Formula & Case & Theory & Remark & Result \\
\hline
the aqueous half-reaction [Ti(H2O)7]⁴⁺ + e⁻ ⇌ [Ti(H2O)6]³⁺ + H2O & - & LC-ωPBE-D3(BJ)/SMD//B3LYP-D4 with no outer waters and a literature proton hydration energy & the same calculation in ωB97M-V/SMD missed its lab check; the method's mean absolute error on like measurements is 0.44 V & standard reduction potential vs SHE 2.57 V \\
ferroelectric Pca2_1 Hf$_{0.5}$Zr$_{0.5}$O$_{2}$(001) film sandwiched between W(110) electrodes under short-circuit conditions & 8 cation planes thick, ordered alloy, bcc W strained to fit the film, abrupt single-domain model, polarization counted from cubic fluorite, with 1/2 O added and 1/2 H added for each outermost cation at its top interface, polarized toward the top interface & r2SCAN+rVV10 & not checked against measurements & out-of-plane polarization in the film's middle as a share of the bulk's 102 % \\
oxidative addition reaction RhCl(CO) + H$_{2}$O → RhH(OH)Cl(CO) in the gas phase & - & r2SCAN-D4//ωB97X-D3(BJ) & the same calculation in ωB97M-V missed its lab check on activation energies & activation enthalpy at 298 K (from separated reactants, singlet path) -1.9 kJ/mol \\
[1$\bar{2}$10]-tilt (20$\bar{2}$3) symmetric grain boundary in hexagonal close-packed osmium & - & DFT-r2SCAN & - & radius of the largest interstitial hole, to the nearest nucleus 2.27 Å \\
Si$_{4}$O$_{5}$N$_{2}$ with an amorphous structure & one CO2 molecule, lowest-energy interstitial site of one cell, centre 2.55 Å from the nearest pristine host atom, shortest contact with the host C···O 2.62 Å, static configuration & r2SCAN+rVV10 & a learned potential made the glass; for the intact gas, which may also react with the glass & Bader charge of the molecule -0.04 e; longest bond length in the molecule 1.167 Å; largest displacement of an atom of the glass 0.08 Å; strain energy of the glass 0.08 eV \\
Al$_{0.75}$Sc$_{0.25}$N (wurtzite), Ge content 6.25% of cation sites, compensating cation vacancies 2.08% of cation sites & zero external stress, random alloy modelled by one Al$_{32}$Sc$_{12}$Ge$_{3}$N$_{48}$ SQS, no domain walls & r2SCAN+rVV10 & this method missed its lab check & piezoelectric constant d33 13.4 pm/V; piezoelectric constant d31 -4.6 pm/V; piezoelectric constant d15 -2.9 pm/V; piezoelectric constant d33,f of a clamped film (along c) 8.92 pm/V \\
amorphous SiO$_{2}$ surface with an OH density of 4.1 nm⁻² & reaction [C4H9O3P]H* + HfCp2Me2 → [C4H9O3P]Hf(C5H5)2Me* + CH4 (HfCp2Me2 = bis(cyclopentadienyl)dimethylhafnium) at a full inhibitor layer of butylphosphonic acid (bound by BuPO3H2 + OH* → PC4H10O3* + H2O; 3.4 per nm²), less one molecule per cell,, 1.45 nm² periodic slab model & ωB97M-V//r2SCAN+rVV10 & not checked against measurements; one patch of a glass that a learned potential made; the slab has a lower form & transition-state energy (relative to the separated reactants) -0.28 eV; activation barrier (from the adsorbed state) 0.64 eV; reaction energy (from the separated reactants to the adsorbed products) -3.06 eV; reaction energy (from the separated reactants to the separated products) -2.74 eV \\
interstitial Ni in a-SiN:H with 20 at.% H & charge q = +2, E$_{F}$ − E$_{VBM}$ = E$_{g}$/2, mean of the per-cell minimum-energy sites & DFT-r2SCAN & not checked against measurements; the glass is a bond-switching model; the guest binds to a flaw of the glass in some cells & solution energy (against bulk Ni) 3.10 eV; solution energy (against a free Ni atom) -1.49 eV \\
cleavage of hydrogen from surface-bound C$_{2}$H$_{5}$, with C$_{2}$H$_{4}$ and H both staying adsorbed, on tetragonal WSi$_{2}$(112) terminated by silicon & - & rev-vdW-DF2 & not checked against measurements & reaction energy (each species adsorbed separately) 0.23 eV \\
gaseous HfCl3(OAc) & name: (acetato)trichlorohafnium & binary-encounter-Bethe (BEB) theory on Hartree-Fock orbitals with an ωB97M-V threshold & not checked against measurements; Hartree-Fock's electronic state may differ from DFT's & electron-impact ionization rate coefficient (Maxwellian electrons, kT = 2 eV) 2e-16 m³/s; electron-impact ionization rate coefficient (Maxwellian electrons, kT = 3 eV) 2.2e-15 m³/s; electron-impact ionization rate coefficient (Maxwellian electrons, kT = 5 eV) 1.8e-14 m³/s; electron-impact ionization rate coefficient (Maxwellian electrons, kT = 10 eV) 1.1e-13 m³/s \\
Na–Cr pair (neutral atoms, isolated) & lowest state found, impact parameter b = 0, vs. E$_{cm}$ & scalar-relativistic PBE0 & not checked against measurements & distance of closest approach (at 1 eV) 2.001 Å; distance of closest approach (at 3 eV) 1.744 Å; distance of closest approach (at 10 eV) 1.421 Å; distance of closest approach (at 30 eV) 1.153 Å; distance of closest approach (at 100 eV) 0.864 Å; distance of closest approach (at 300 eV) 0.608 Å \\
gas-phase dissociative electron attachment e⁻ + SiCl2(NEtMe) → SiCl2 + NEtMe⁻ & - & CCSD(T)//ωB97X-D3(BJ) & not checked against measurements & thermochemical threshold energy at 0 K 1.65 eV \\